DFT results

formula, system, method, remark, result
amorphous phase of In-Ga-Zn-O with 1:1:4 cation stoichiometry, "O atom (bonded to 2 In and 2 Zn; 3.31 Å from the defect) at an O vacancy holding two H (charge +2; as one H on metal and a hydroxyl; the missing O was bonded to 2 In and 2 Zn; nearest metals In at 1.9 Å, Zn at 2.1 Å, Zn at 2.2 Å, Ga at 3.1 Å and In at 3.2 Å)", r²SCAN, "not checked against measurements; a learned potential made the glass; without the cell's charged background, about 0.2 eV higher per unit of positive charge; with the core hole its sign may differ", "O 1s binding energy shift in the initial-state approximation, relative to the O mean in the pristine film 0.41 eV; initial-state chemical shift of the O 1s XPS binding energy from the same atom's defect-free value 0.29 eV"
amorphous In-Ga mixed oxide with a molar In-to-Ga ratio of 2:1, "O atom (bonded to 2 In and 2 Ga; 3.57 Å from the defect) at an O vacancy holding one H (charge +1; as H on metal; the missing O was bonded to 2 In and 2 Ga; nearest metals Ga at 2.0 Å, In at 2.0 Å, In at 2.2 Å, Ga at 2.5 Å and Ga at 3.7 Å)", r²SCAN, "not checked against measurements; a learned potential made the glass; without the cell's charged background, about 0.2 eV higher per unit of positive charge; with the core hole its sign may differ", "O 1s binding energy shift in the initial-state approximation, relative to the O mean in the pristine film 0.42 eV; initial-state chemical shift of the O 1s XPS binding energy from the same atom's defect-free value -0.19 eV"
amorphous In-Ga-Zn oxide (In:Ga:Zn = 2:1:2), "O atom (bonded to 1 In, 1 Ga and 1 Zn; 3.19 Å from the defect) at an O vacancy holding one H (charge +1; as H on metal; the missing O was bonded to 2 In and 1 Ga; nearest metals In at 2.0 Å, Ga at 2.0 Å, In at 2.1 Å, Ga at 3.2 Å and Zn at 3.6 Å)", r²SCAN, "not checked against measurements; a learned potential made the glass; includes a lasting rearrangement of the glass; without the cell's charged background, about 0.2 eV higher per unit of positive charge; with the core hole its sign may differ", "O 1s binding energy shift in the initial-state approximation, relative to the O mean in the pristine film -0.04 eV; initial-state chemical shift of the O 1s XPS binding energy from the same atom's defect-free value 0.14 eV"
amorphous Ga2O3, "O atom (bonded to 3 Ga; 3.26 Å from the defect) at interstitial H (charge -1; as a hydroxyl; nearest metals Ga at 2.4 Å, Ga at 2.4 Å, Ga at 2.6 Å, Ga at 2.6 Å and Ga at 2.6 Å)", r²SCAN, "not checked against measurements; a learned potential made the glass; metals trap two of the electrons; includes a lasting rearrangement of the glass; without the cell's charged background, about 0.2 eV higher per unit of positive charge; with the core hole its sign may differ", "O 1s binding energy shift in the initial-state approximation, relative to the O mean in the pristine film 0.15 eV; initial-state chemical shift of the O 1s XPS binding energy from the same atom's defect-free value 0.02 eV"
amorphous In-Zn oxide (In:Zn = 2:1), "O atom (bonded to 3 In and 1 Zn; 3.95 Å from the defect) at interstitial H (charge -1; as H on metal; nearest metals In at 1.8 Å, In at 2.1 Å, In at 2.4 Å, Zn at 3.0 Å and Zn at 3.1 Å)", r²SCAN, "not checked against measurements; a learned potential made the glass; usually not the lowest form at this charge; without the cell's charged background, about 0.2 eV higher per unit of positive charge; with the core hole its sign may differ", "O 1s binding energy shift in the initial-state approximation, relative to the O mean in the pristine film 0.60 eV; initial-state chemical shift of the O 1s XPS binding energy from the same atom's defect-free value -0.01 eV"
amorphous In-Ga-Zn oxide (In:Ga:Zn = 3:1:1), "O atom (bonded to 3 In and 1 Zn; 2.37 Å from the defect) at an O vacancy with one H 3.4 Å away (charge -1; as H on metal; the missing O was bonded to 2 In, 1 Ga and 1 Zn; the metals nearest to the vacant site are In at 1.9 Å, In at 1.9 Å, In at 2.5 Å, Zn at 2.5 Å and Ga at 3.3 Å)", r²SCAN, "not checked against measurements; a learned potential made the glass; metals trap two of the electrons, and in HSE06 such forms are almost never as stable as charge +1; without the cell's charged background, about 0.2 eV higher per unit of positive charge; with the core hole its sign may differ", "O 1s binding energy shift in the initial-state approximation, relative to the O mean in the pristine film -0.55 eV; initial-state chemical shift of the O 1s XPS binding energy from the same atom's defect-free value -0.44 eV"
amorphous In-Zn mixed oxide with a molar In-to-Zn ratio of 1:2, "O atom (bonded to 2 In and 2 Zn; 2.90 Å from the defect) at an O vacancy holding two H (charge +2; as one H on metal and a hydroxyl; the missing O was bonded to 1 In and 3 Zn; nearest metals Zn at 1.9 Å, Zn at 2.0 Å, In at 2.2 Å, Zn at 2.2 Å and Zn at 2.8 Å)", r²SCAN, "not checked against measurements; a learned potential made the glass; without the cell's charged background, about 0.2 eV higher per unit of positive charge; with the core hole its sign may differ", "O 1s binding energy shift in the initial-state approximation, relative to the O mean in the pristine film 0.27 eV; initial-state chemical shift of the O 1s XPS binding energy from the same atom's defect-free value 0.04 eV"
amorphous In-Zn oxide (In:Zn = 1:3), "O atom (neighbours Zn at 1.91 Å (which has 3 O), Zn at 1.97 Å (4 O), Zn at 2.02 Å (4 O), Zn at 2.03 Å (4 O); 2.91 Å from the defect) at an O vacancy holding one H (charge +1; as H on metal; the missing O was bonded to 1 In and 3 Zn; nearest metals Zn at 1.8 Å, Zn at 2.0 Å, In at 2.4 Å, Zn at 2.5 Å and Zn at 3.0 Å)", r²SCAN, "not checked against measurements; a learned potential made the glass; without the cell's charged background, about 0.2 eV higher per unit of positive charge; with the core hole its sign may differ", "O 1s binding energy shift in the initial-state approximation, relative to the O mean in the pristine film 0.28 eV; initial-state chemical shift of the O 1s XPS binding energy from the same atom's defect-free value 0.37 eV"
amorphous In-Ga oxide (In:Ga = 1:1), "O atom (bonded to 1 In and 2 Ga; 2.68 Å from the defect) at an O vacancy holding one H (charge -1; as H on metal; the missing O was bonded to 1 In and 3 Ga; nearest metals In at 1.5 Å, Ga at 1.7 Å, Ga at 2.1 Å, Ga at 2.7 Å and Ga at 3.0 Å)", r²SCAN, "not checked against measurements; a learned potential made the glass; metals trap two of the electrons, and in HSE06 such forms are almost never as stable as charge +1; includes a lasting rearrangement of the glass; without the cell's charged background, about 0.2 eV higher per unit of positive charge; with the core hole its sign may differ", "O 1s binding energy shift in the initial-state approximation, relative to the O mean in the pristine film 0.29 eV; initial-state chemical shift of the O 1s XPS binding energy from the same atom's defect-free value -0.02 eV"
amorphous phase of In-Ga-Zn-O with 1:3:6 cation stoichiometry, "O atom (bonded to 1 In, 1 Ga and 2 Zn; 3.04 Å from the defect) at an O vacancy holding one H (charge +1; as H on metal; the missing O was bonded to 1 Ga and 2 Zn; nearest metals Zn at 1.8 Å, Ga at 1.8 Å, Ga at 2.8 Å, Zn at 2.9 Å and Zn at 3.4 Å)", r²SCAN, "not checked against measurements; a learned potential made the glass; without the cell's charged background, about 0.2 eV higher per unit of positive charge; with the core hole its sign may differ", "O 1s binding energy shift in the initial-state approximation, relative to the O mean in the pristine film 0.21 eV; initial-state chemical shift of the O 1s XPS binding energy from the same atom's defect-free value 0.09 eV"
amorphous phase of In-Ga-Zn-O with 1:2:1 cation stoichiometry, "O atom (of a hydroxyl; neighbours Ga at 1.90 Å (which has 4 O), In at 2.27 Å (6 O), In at 2.60 Å (6 O); H at 0.973 Å; 0.97 Å from the defect) at interstitial H (charge -1; as a hydroxyl; nearest metals Ga at 2.5 Å, In at 2.7 Å, In at 3.0 Å, Ga at 3.1 Å and Zn at 3.1 Å)", r²SCAN, "not checked against measurements; a learned potential made the glass; it may ionize in a larger cell; metals trap two of the electrons, and in HSE06 such forms are almost never as stable as charge +1; without the cell's charged background, about 0.2 eV higher per unit of positive charge; with the core hole its sign may differ", "O 1s binding energy shift in the initial-state approximation, relative to the O mean in the pristine film 1.12 eV; initial-state chemical shift of the O 1s XPS binding energy from the same atom's defect-free value 1.79 eV"
amorphous In-Ga mixed oxide with a molar In-to-Ga ratio of 1:5, "O atom (bonded to 3 Ga; 3.07 Å from the defect) at an O vacancy with two H 4.0 and 5.8 Å away (charge +2; as one H on metal and a hydroxyl; the missing O was bonded to 3 Ga; the metals nearest to the vacant site are Ga at 2.1 Å, Ga at 2.2 Å, Ga at 2.6 Å, Ga at 2.8 Å and Ga at 3.0 Å)", r²SCAN, "not checked against measurements; a learned potential made the glass; includes a lasting rearrangement of the glass; without the cell's charged background, about 0.2 eV higher per unit of positive charge; with the core hole its sign may differ", "O 1s binding energy shift in the initial-state approximation, relative to the O mean in the pristine film 0.31 eV; initial-state chemical shift of the O 1s XPS binding energy from the same atom's defect-free value -0.21 eV"
amorphous phase of In-Ga-Zn-O with 1:1:2 cation stoichiometry, "O atom (neighbours Zn at 1.88 Å (which has 3 O), Zn at 1.98 Å (4 O), Zn at 2.07 Å (4 O), In at 2.17 Å (6 O); 3.48 Å from the defect) at an O vacancy with one H 4.3 Å away (charge -1; as H on metal; the missing O was bonded to 2 In and 2 Zn; the metals nearest to the vacant site are In at 1.7 Å, Zn at 1.9 Å, Zn at 2.0 Å, Zn at 2.6 Å and Zn at 3.3 Å)", r²SCAN, "not checked against measurements; a learned potential made the glass; it may ionize in a larger cell; metals trap two of the electrons, and in HSE06 such forms are almost never as stable as charge +1; includes a lasting rearrangement of the glass; without the cell's charged background, about 0.2 eV higher per unit of positive charge; with the core hole its sign may differ", "O 1s binding energy shift in the initial-state approximation, relative to the O mean in the pristine film 0.23 eV; initial-state chemical shift of the O 1s XPS binding energy from the same atom's defect-free value 0.90 eV"
amorphous In2O3, "O atom (neighbours In at 2.06 Å (which has 5 O), In at 2.12 Å (6 O), In at 2.15 Å (6 O); 3.86 Å from the defect) at an O vacancy (charge +2; the missing O was bonded to 4 In; nearest metals In at 2.1 Å, In at 2.1 Å, In at 2.6 Å, In at 3.0 Å and In at 3.5 Å)", r²SCAN, "not checked against measurements; a learned potential made the glass; without the cell's charged background, about 0.2 eV higher per unit of positive charge; with the core hole its sign may differ", "O 1s binding energy shift in the initial-state approximation, relative to the O mean in the pristine film -0.32 eV; initial-state chemical shift of the O 1s XPS binding energy from the same atom's defect-free value -0.45 eV"
amorphous phase of In-Ga-Zn-O with 4:2:3 cation stoichiometry, "O atom (bonded to 2 Ga and 1 Zn; 3.17 Å from the defect) at an O vacancy holding one H (charge -1; as H on metal; the missing O was bonded to 2 In and 2 Zn; nearest metals In at 1.7 Å, In at 2.1 Å, Zn at 2.3 Å, Zn at 2.3 Å and In at 3.2 Å)", r²SCAN, "not checked against measurements; a learned potential made the glass; metals trap two of the electrons, and in HSE06 such forms are almost never as stable as charge +1; without the cell's charged background, about 0.2 eV higher per unit of positive charge; with the core hole its sign may differ", "O 1s binding energy shift in the initial-state approximation, relative to the O mean in the pristine film 0.07 eV; initial-state chemical shift of the O 1s XPS binding energy from the same atom's defect-free value -0.12 eV"
amorphous Ga-Zn mixed oxide with a molar Ga-to-Zn ratio of 1:1, "O atom (bonded to 2 Ga and 1 Zn; 3.16 Å from the defect) at interstitial H (charge -1; as H on metal; nearest metals Zn at 1.6 Å, Ga at 1.8 Å, Zn at 2.4 Å, Ga at 3.0 Å and Zn at 3.1 Å)", r²SCAN, "not checked against measurements; a learned potential made the glass; usually not the lowest form at this charge; without the cell's charged background, about 0.2 eV higher per unit of positive charge; with the core hole its sign may differ", "O 1s binding energy shift in the initial-state approximation, relative to the O mean in the pristine film 0.20 eV; initial-state chemical shift of the O 1s XPS binding energy from the same atom's defect-free value -0.08 eV"
amorphous In-Ga-Zn oxide (In:Ga:Zn = 2:1:3), "O atom (bonded to 1 In and 2 Zn; to 2 In and 2 Zn without the defect; 3.11 Å from the defect) at an O vacancy with two H 3.6 and 3.9 Å away (charge +2; as one H on metal and a hydroxyl; the missing O was bonded to 1 In and 3 Zn; the metals nearest to the vacant site are Zn at 1.7 Å, Zn at 2.2 Å, Zn at 2.2 Å, In at 2.5 Å and Zn at 3.0 Å)", r²SCAN, "not checked against measurements; a learned potential made the glass; without the cell's charged background, about 0.2 eV higher per unit of positive charge; with the core hole its sign may differ", "O 1s binding energy shift in the initial-state approximation, relative to the O mean in the pristine film 0.09 eV; initial-state chemical shift of the O 1s XPS binding energy from the same atom's defect-free value 0.15 eV"
amorphous phase of In-Ga-Zn-O with 5:1:3 cation stoichiometry, "O atom (bonded to 2 In and 2 Zn; 3.88 Å from the defect) at an O vacancy holding one H (charge -1; as H on metal; the missing O was bonded to 2 In and 2 Zn; nearest metals In at 1.6 Å, In at 2.0 Å, Zn at 2.1 Å, Zn at 3.2 Å and Zn at 3.5 Å)", r²SCAN, "not checked against measurements; a learned potential made the glass; metals trap two of the electrons, and in HSE06 such forms are almost never as stable as charge +1; without the cell's charged background, about 0.2 eV higher per unit of positive charge; with the core hole its sign may differ", "O 1s binding energy shift in the initial-state approximation, relative to the O mean in the pristine film -0.22 eV; initial-state chemical shift of the O 1s XPS binding energy from the same atom's defect-free value 0.06 eV"
amorphous phase of In-Ga-Zn-O with 1:4:1 cation stoichiometry, "O atom (bonded to 1 In and 2 Ga; 3.49 Å from the defect) (the lower in shift of 2 such) at interstitial H (charge -1; as a hydroxyl; nearest metals Ga at 2.3 Å, Ga at 2.5 Å, Ga at 2.5 Å, Ga at 2.9 Å and In at 3.3 Å)", r²SCAN, "not checked against measurements; a learned potential made the glass; metals trap two of the electrons, and in HSE06 such forms are almost never as stable as charge +1; includes a lasting rearrangement of the glass; without the cell's charged background, about 0.2 eV higher per unit of positive charge; with the core hole its sign may differ", "O 1s binding energy shift in the initial-state approximation, relative to the O mean in the pristine film -0.61 eV; initial-state chemical shift of the O 1s XPS binding energy from the same atom's defect-free value 0.09 eV"
amorphous phase of In-Ga-Zn-O with 2:1:1 cation stoichiometry, "O atom (bonded to 2 In, 1 Ga and 1 Zn; 2.60 Å from the defect) at an O vacancy (charge +2; the missing O was bonded to 3 In and 1 Ga; nearest metals In at 2.2 Å, In at 2.3 Å, Ga at 2.4 Å, In at 2.5 Å and In at 3.3 Å)", r²SCAN, "not checked against measurements; a learned potential made the glass; without the cell's charged background, about 0.2 eV higher per unit of positive charge; with the core hole its sign may differ", "O 1s binding energy shift in the initial-state approximation, relative to the O mean in the pristine film 0.47 eV; initial-state chemical shift of the O 1s XPS binding energy from the same atom's defect-free value 0.50 eV"
amorphous phase of In-Ga-Zn-O with 1:3:2 cation stoichiometry, "O atom (bonded to 1 In and 2 Ga; 2.90 Å from the defect) at an O vacancy (charge +2; the missing O was bonded to 1 In, 1 Ga and 2 Zn; nearest metals Ga at 1.9 Å, Zn at 2.3 Å, Zn at 2.3 Å, In at 2.8 Å and Zn at 3.4 Å)", r²SCAN, "not checked against measurements; a learned potential made the glass; without the cell's charged background, about 0.2 eV higher per unit of positive charge; with the core hole its sign may differ", "O 1s binding energy shift in the initial-state approximation, relative to the O mean in the pristine film 0.10 eV; initial-state chemical shift of the O 1s XPS binding energy from the same atom's defect-free value 0.03 eV"
amorphous phase of In-Ga-Zn-O with 4:1:1 cation stoichiometry, "O atom (bonded to 2 In and 1 Ga; 3.98 Å from the defect) at an O vacancy with one H 3.5 Å away (charge -1; as H on metal; the missing O was bonded to 2 In and 1 Ga; the metals nearest to the vacant site are In at 1.7 Å, In at 1.8 Å, In at 2.1 Å, In at 3.0 Å and In at 3.6 Å)", r²SCAN, "not checked against measurements; a learned potential made the glass; it may ionize in a larger cell; metals trap two of the electrons, and in HSE06 such forms are almost never as stable as charge +1; without the cell's charged background, about 0.2 eV higher per unit of positive charge; with the core hole its sign may differ", "O 1s binding energy shift in the initial-state approximation, relative to the O mean in the pristine film -0.17 eV; initial-state chemical shift of the O 1s XPS binding energy from the same atom's defect-free value -0.22 eV"
amorphous Ga-Zn mixed oxide with a molar Ga-to-Zn ratio of 2:1, "O atom (bonded to 2 Ga and 1 Zn; 2.95 Å from the defect) at an O vacancy holding one H (charge -1; as H on metal; the missing O was bonded to 3 Ga; nearest metals Ga at 1.6 Å, Ga at 1.7 Å, Ga at 2.2 Å, Zn at 3.3 Å and Ga at 3.5 Å)", r²SCAN, "not checked against measurements; a learned potential made the glass; metals trap two of the electrons; without the cell's charged background, about 0.2 eV higher per unit of positive charge; with the core hole its sign may differ", "O 1s binding energy shift in the initial-state approximation, relative to the O mean in the pristine film -0.14 eV; initial-state chemical shift of the O 1s XPS binding energy from the same atom's defect-free value -0.25 eV"
amorphous Ga-Zn mixed oxide with a molar Ga-to-Zn ratio of 1:2, "O atom (neighbours Ga at 1.87 Å (which has 4 O), Zn at 1.94 Å (4 O), Zn at 2.02 Å (4 O), Zn at 2.06 Å (4 O)), defect-free, quenched sample 6", r²SCAN, not checked against measurements; a learned potential made the glass, "O 1s binding energy shift in the initial-state approximation, relative to the O mean in the pristine film 0.48 eV"
amorphous phase of In-Ga-Zn-O with 2:3:1 cation stoichiometry, "O atom (neighbours Zn at 1.93 Å (which has 4 O), In at 2.08 Å (4 O), In at 2.10 Å (5 O); 2.38 Å from the defect) at an O vacancy holding two H (charge 0; as two H on metals; the missing O was bonded to 2 In and 1 Ga; nearest metals Ga at 1.8 Å, In at 2.1 Å, In at 2.5 Å, Ga at 3.0 Å and Zn at 3.0 Å)", r²SCAN, not checked against measurements; a learned potential made the glass; with the core hole its sign may differ, "O 1s binding energy shift in the initial-state approximation, relative to the O mean in the pristine film 0.20 eV; initial-state chemical shift of the O 1s XPS binding energy from the same atom's defect-free value 0.57 eV"
amorphous Ga-Zn mixed oxide with a molar Ga-to-Zn ratio of 1:5, "O atom (bonded to 4 Zn; 3.74 Å from the defect) at interstitial H (charge +1; as a hydroxyl; nearest metals Zn at 2.3 Å, Zn at 2.5 Å, Zn at 2.5 Å, Zn at 2.6 Å and Zn at 2.7 Å)", r²SCAN, "not checked against measurements; a learned potential made the glass; without the cell's charged background, about 0.2 eV higher per unit of positive charge; with the core hole its sign may differ", "O 1s binding energy shift in the initial-state approximation, relative to the O mean in the pristine film -0.02 eV; initial-state chemical shift of the O 1s XPS binding energy from the same atom's defect-free value 0.14 eV"
amorphous InGaZnO4, "O atom (bonded to 3 In and 1 Zn; 2.77 Å from the defect) at an O vacancy (charge +2; the missing O was bonded to 1 In and 2 Zn; nearest metals Zn at 2.0 Å, In at 2.2 Å, Zn at 2.4 Å, Ga at 2.7 Å and Ga at 2.7 Å)", r²SCAN, "not checked against measurements; a learned potential made the glass; without the cell's charged background, about 0.2 eV higher per unit of positive charge; with the core hole its sign may differ", "O 1s binding energy shift in the initial-state approximation, relative to the O mean in the pristine film -0.10 eV; initial-state chemical shift of the O 1s XPS binding energy from the same atom's defect-free value 0.22 eV"
amorphous phase of In-Ga-Zn-O with 3:2:1 cation stoichiometry, "O atom (bonded to 1 In, 1 Ga and 2 Zn; 3.36 Å from the defect) at an O vacancy (charge +2; the missing O was bonded to 2 In and 1 Ga; nearest metals Ga at 2.3 Å, In at 2.5 Å, In at 2.6 Å, Zn at 2.9 Å and In at 3.1 Å)", r²SCAN, "not checked against measurements; a learned potential made the glass; without the cell's charged background, about 0.2 eV higher per unit of positive charge; with the core hole its sign may differ", "O 1s binding energy shift in the initial-state approximation, relative to the O mean in the pristine film 0.12 eV; initial-state chemical shift of the O 1s XPS binding energy from the same atom's defect-free value -0.22 eV"
amorphous In-Ga oxide (In:Ga = 3:1), "O atom (bonded to 2 In and 1 Ga; 2.57 Å from the defect) (the lower in shift of 2 such) at interstitial H (charge +1; as a hydroxyl; nearest metals In at 2.7 Å, In at 2.7 Å, In at 2.8 Å, Ga at 3.1 Å and In at 3.5 Å)", r²SCAN, "not checked against measurements; a learned potential made the glass; without the cell's charged background, about 0.2 eV higher per unit of positive charge; with the core hole its sign may differ", "O 1s binding energy shift in the initial-state approximation, relative to the O mean in the pristine film 0.00 eV; initial-state chemical shift of the O 1s XPS binding energy from the same atom's defect-free value 0.13 eV"
amorphous In-Zn mixed oxide with a molar In-to-Zn ratio of 1:1, "O atom (bonded to 4 In; 3.40 Å from the defect) at interstitial H (charge +1; as a hydroxyl; nearest metals In at 2.6 Å, In at 2.7 Å, In at 2.7 Å, In at 2.8 Å and In at 2.9 Å)", r²SCAN, "not checked against measurements; a learned potential made the glass; without the cell's charged background, about 0.2 eV higher per unit of positive charge; with the core hole its sign may differ", "O 1s binding energy shift in the initial-state approximation, relative to the O mean in the pristine film 0.45 eV; initial-state chemical shift of the O 1s XPS binding energy from the same atom's defect-free value 0.20 eV"
amorphous In-Ga oxide (In:Ga = 1:2), "O atom (bonded to 1 In and 2 Ga; to 2 In and 2 Ga without the defect; 1.82 Å from the defect) at an O vacancy (charge +2; the missing O was bonded to 1 In and 2 Ga; nearest metals Ga at 2.1 Å, In at 2.1 Å, Ga at 2.2 Å, Ga at 2.6 Å and Ga at 3.4 Å)", r²SCAN, "not checked against measurements; a learned potential made the glass; without the cell's charged background, about 0.2 eV higher per unit of positive charge; with the core hole its sign may differ", "O 1s binding energy shift in the initial-state approximation, relative to the O mean in the pristine film 0.04 eV; initial-state chemical shift of the O 1s XPS binding energy from the same atom's defect-free value 0.32 eV"
amorphous Ga-Zn mixed oxide with a molar Ga-to-Zn ratio of 5:1, "O atom (bonded to 2 Ga and 1 Zn; 2.84 Å from the defect) at an O vacancy (charge +2; the missing O was bonded to 2 Ga and 1 Zn; nearest metals Zn at 2.2 Å, Ga at 2.4 Å, Ga at 2.9 Å, Zn at 3.3 Å and Ga at 3.3 Å)", r²SCAN, "not checked against measurements; a learned potential made the glass; includes a lasting rearrangement of the glass; without the cell's charged background, about 0.2 eV higher per unit of positive charge; with the core hole its sign may differ", "O 1s binding energy shift in the initial-state approximation, relative to the O mean in the pristine film 0.12 eV; initial-state chemical shift of the O 1s XPS binding energy from the same atom's defect-free value 0.23 eV"